Within PBE, Cs2LiAgCl4 (#99) is found to have a hole mass (harmonic mean over directions) of 1.768 m_e and a highest zone-centre vibration of the computed cell of 355.4 cm⁻¹.
Within PBE, ordered Sn0.5Si0.375Ge0.125O2 (#25) is found to have a hole mass (harmonic mean over directions) of 1.483 m_e.
Within r2SCAN, Sc2InGaO6 (R3) (remark: doubtful) is found to have a hole mass (harmonic mean over directions) of 1.470 m_e.
LuScTaNbO8 (P2) was studied in mBJ (remark: doubtful), where its hole mass (harmonic mean over directions) equals 3.158 m_e.
A 2D sheet of SnO (#31) (layer number N = 1) was studied in r2SCAN+rVV10, where its hole mass (harmonic mean over directions) equals 0.963 m_e.
Within PBE, Na2LiCu3Cl6 (#157) (remark: doubtful) is found to have a hole mass (harmonic mean over directions) of 1.428 m_e.
K3SO2 (#143) was studied in LDA, where its hole mass (harmonic mean over directions) equals 2.338 m_e.
A 2D sheet of rhombohedral InSe (thickness of 3 layers) was studied in r2SCAN+D3(BJ), where its hole mass (harmonic mean over directions) equals 3.238 m_e.
Within PBE, YNbO4 (#4) is found to have a hole mass (harmonic mean over directions) of 2.009 m_e, a shear modulus (Hill average) of 71.14 GPa and a Young's modulus (Hill average) of 181.4 GPa.
Within PBE, Cd2Sn3O8 (C2/m) (remark: doubtful) is found to have a hole mass (harmonic mean over directions) of 2.952 m_e.
Within r2SCAN, In5AlAs4P2 (#25) is found to have a hole mass (harmonic mean over directions) of 0.126 m_e and an energy of mixing from In5AlP6 and In5AlAs6 in the Pmm2 structure of 5.085 meV/atom.
ScGa2AlO6 (#146) was studied in PBEsol (remark: doubtful), where its hole mass (harmonic mean over directions) equals 2.403 m_e.